* O interstitial near the amorphous Al2O3/amorphous InGaZn4O7 interface, 4.4 Å into the amorphous Al2O3 from interface 1, bonded to 3 Al at charge +2, bonded to 4 Al at charge -2: HSE06 (remark: one site in one model; the defect moves or rebonds away from this site; its depth differs with its charge; this method missed its lab check) isotropic 17O hyperfine splitting constant of the atom bearing the most spin density, in the +1 charge state -51.8 MHz
* Zn on Si's site near the interface of amorphous SiO2 on amorphous InGaZnO4, 0.5 Å into the amorphous SiO2 from interface 2, at a site bonded to 4 O: HSE06 (remark: one site in one model; this method missed its lab check) isotropic 17O hyperfine splitting constant of the atom bearing the most spin density, in the -1 charge state -56.4 MHz
* Zn on Al's site near the interface of amorphous Al2O3 on amorphous InGaZnO4, 5.0 Å into the amorphous Al2O3 from interface 1, at a site bonded to 5 O: HSE06 (remark: one site in one model; this method missed its lab check) isotropic 17O hyperfine splitting constant of the atom bearing the most spin density, in the 0 charge state -53.8 MHz
* O interstitial near the amorphous Al2O3/amorphous In3GaZn2O8 interface, 2.9 Å into the amorphous Al2O3 from interface 2, bonded to 2 Al + 1 In at charge +2, bonded to 2 Al + 1 Zn at charge -2: HSE06 (remark: one site in one model; the defect moves or rebonds away from this site; this method missed its lab check) isotropic 17O hyperfine splitting constant of the atom bearing the most spin density, in the +1 charge state -55.4 MHz
* near-interface O interstitial in the m-HfO2(001)/a-SiO2 stack, 0.3 Å into the monoclinic HfO2 from interface 2, bonded to 2 Si at charge +2, bonded to 2 Si at charge -2: HSE06 (remark: one site in one model; the defect moves or rebonds away from this site; its depth differs with its charge; this method missed its lab check) isotropic 17O hyperfine splitting constant of the atom bearing the most spin density, in the +1 charge state -47.6 MHz
* near-interfacial O_i defect in the a-Al2O3/single-layer MoS2 heterostructure, 5.5 Å into the amorphous Al2O3 from interface 1, bonded to 2 Al + 1 O at charge +1, bonded to 3 Al at charge -2: HSE06+D3(BJ) (remark: one site in one model; this method missed its lab check) isotropic 17O hyperfine splitting constant of the atom bearing the most spin density, in the +1 charge state -52.6 MHz
* interstitial O near the interface of amorphous HfO2 on amorphous InGaZnO4, 1.1 Å into the amorphous InGaZnO4 from interface 1, bonded to 1 Hf + 1 O + 1 Zn at charge +2, bonded to 2 In + 1 Zn at charge -2: HSE06 (remark: one site in one model; this method missed its lab check) isotropic 17O hyperfine splitting constant of the atom bearing the most spin density, in the +1 charge state -59.8 MHz
* interstitial O near the interface of amorphous HfO2 on amorphous Al2O3, 0.9 Å into the amorphous Al2O3 from interface 2, bonded to 2 O at charge +2, bonded to 2 Al + 2 Hf at charge -2: HSE06 (remark: one site in one model; the defect moves or rebonds away from this site; this method missed its lab check) isotropic 17O hyperfine splitting constant of the atom bearing the most spin density, in the -1 charge state -74.9 MHz
* indium on the hafnium site near the interface of a-HfO2 on a-In3GaZn2O8, 0.0 Å into the amorphous In3GaZn2O8 from interface 1, at a site bonded to 6 O: HSE06 (remark: one site in one model; this method missed its lab check) isotropic 17O hyperfine splitting constant of the atom bearing the most spin density, in the 0 charge state -59.5 MHz